Simulation summary

GaAlSb2 [P-4m2], interstitial K, an ordered alloy, in the growth that favours it most, with chemical potentials relative to the elements of -1.03 eV for K
functional: r2SCAN+rVV10 with HSE06 band edges + a hydrogenic model with r2SCAN's band mass
remark: a lower state may be missing; not checked against measurements
formation energy E<sub>f</sub> of the defect with charge 0 for a Fermi level at the top of the valence band: 2.67 eV

zinc-blende GaP [F-43m], K on Ga's site, with the pure elements as reservoirs
functional: HSE06
remark: not converged with the cell's size; not checked against measurements
formation energy E<sub>f</sub> of the defect with charge 0 for a Fermi level at the top of the valence band: 4.50 eV

ceria (cerium(IV) oxide) [Fm-3m], interstitial K (K<sub>i</sub>), optimal growth conditions for doping, K at -0.71 eV on a chemical-potential scale where the pure element is 0
functional: r2SCAN with HSE06 band edges + a polaron self-interaction correction
remark: a lower state may be missing; not checked against measurements
formation energy E<sub>f</sub> of the defect with charge 0 for a Fermi level at the top of the valence band: 3.99 eV

rutile tin(IV) oxide [P4<sub>2</sub>/mnm], As incorporated on the O sublattice (As<sub>O</sub>), dopant-favourable growth limit, (Δμ_As, Δμ_O) = (-0.01, -2.73) eV with respect to the elements
functional: r2SCAN with HSE06 band edges
remark: an unsure finite-size correction; not checked against measurements
formation energy E<sub>f</sub> of the defect with charge +7 for a Fermi level at the top of the valence band: -5.76 eV
formation energy E<sub>f</sub> of the defect with charge +5 for a Fermi level at the top of the valence band: -6.46 eV
defect formation energy at mid-gap: 0.67 eV

stibnite antimony(III) sulfide, P incorporated on the S sublattice (P<sub>S</sub>), 4c site, 3 Sb neighbors, mean distance 2.72 Å, chemical potentials giving the lowest formation energy: Δμ(P) = 0 eV, Δμ(S) = -0.53 eV (elemental references)
functional: r2SCAN+rVV10 with HSE06 band edges
remark: an unsure finite-size correction; not checked against measurements
formation energy E<sub>f</sub> of the defect with charge +5 for a Fermi level at the top of the valence band: -2.38 eV

Al8SbAs7 [F-43m], interstitial Li, an ordered alloy, in the growth that favours it most, with chemical potentials relative to the elements of -0.84 eV for Li
functional: r2SCAN with HSE06 band edges
remark: a lower state may be missing; not checked against measurements
formation energy E<sub>f</sub> of the defect with charge +1 for a Fermi level at the top of the valence band: -0.56 eV
defect formation energy at mid-gap: 0.27 eV

cubic Zn<sub>4</sub>SeS<sub>3</sub> [P-43m], Te incorporated on the S sublattice (Te<sub>S</sub>), ordered phase of the alloy, optimal growth conditions for incorporation, chemical potentials of 0 eV (Te) and -0.83 eV (S) relative to their elemental references
functional: r2SCAN with HSE06 band edges
remark: not converged with the cell's size; not checked against measurements
formation energy E<sub>f</sub> of the defect with charge +1 for a Fermi level at the top of the valence band: 0.19 eV

cubic MgZn<sub>3</sub>Se<sub>4</sub> [P-43m], interstitial P (P<sub>i</sub>), atomically ordered alloy, growth limit most favourable to defect formation, phosphorus chemical potential of 0 eV measured from the element
functional: r2SCAN with HSE06 band edges
remark: a lower state may be missing; the defect may not keep this charge in a larger cell; an unsure finite-size correction; not checked against measurements
formation energy E<sub>f</sub> of the defect with charge +5 for a Fermi level at the top of the valence band: 1.95 eV
formation energy E<sub>f</sub> of the defect with charge +4 for a Fermi level at the top of the valence band: 1.76 eV